First-principles data

- NaLiSn2S5 (space group C2221): HSE calculated smallest direct gap 3.00 eV
- Cd₂UF₈ (space group #121): r2SCAN+U calculated smallest direct gap 1.82 eV
- SrMg₂Al₂N₄ (space group #8): HSE calculated smallest direct gap 3.84 eV, density 3.70 g/cm^3
- Al2TeO6 (space group P42/mnm): HSE calculated smallest direct gap 4.24 eV
- Mg₂HgF₆ (space group #162): GGA-PBEsol calculated smallest direct gap 3.56 eV
- SrGaSnH (space group #156): HSE calculated smallest direct gap 1.17 eV, energy above the convex hull of competing phases -20 meV/atom
- RbCuTe4 (space group P212121): HSE calculated smallest direct gap 0.90 eV
- LiBeP (space group #216): HSE calculated smallest direct gap 3.57 eV
- Rb₂AgFeCl₆ (space group #166): r2SCAN+rVV10 calculated smallest direct gap 0.75 eV
- Cs2NaCuH6 (space group I4/mmm): HSE calculated smallest direct gap 2.66 eV
- ZrOsTe (space group F-43m): HSE calculated smallest direct gap 0.98 eV
- NaAuTe (space group #63): HSE calculated smallest direct gap 2.55 eV
- K₄CaSb₂ (space group #166): GGA-PBE calculated smallest direct gap 0.16 eV
- NaBa4CuO4(CO3)2 (space group I-42m): HSE calculated smallest direct gap 3.55 eV, density 5.17 g/cm^3, energy above the convex hull of competing phases -30 meV/atom
- LuHO (lutetium oxyhydride) (space group #62): HSE calculated smallest direct gap 5.40 eV
- Cs₂Cd₃GeAs₄ (space group #21): HSE calculated smallest direct gap 0.57 eV
- Cs2ThF6 (space group I4/mmm): HSE calculated smallest direct gap 7.50 eV, density 3.35 g/cm^3
- KB3O5 (space group Pmc21): HSE calculated smallest direct gap 5.86 eV, density 1.77 g/cm^3
- CdNiF₅ (space group #15): HSE calculated smallest direct gap 3.18 eV, density 4.79 g/cm^3
- PNH₃F (space group #14): r2SCAN+D4 calculated smallest direct gap 4.30 eV
- BaYFe₄O₈ (space group #1): r2SCAN+U calculated smallest direct gap 1.22 eV
- Al(CO3)(OH) (space group Cc): HSE calculated smallest direct gap 7.32 eV
- Li₄Cr₃MoO₈ (space group #166): HSE calculated smallest direct gap 3.09 eV, density 4.71 g/cm^3, energy above the convex hull of competing phases 44 meV/atom
- Cs₃NO₄ (space group #215): r²SCAN calculated smallest direct gap 0.43 eV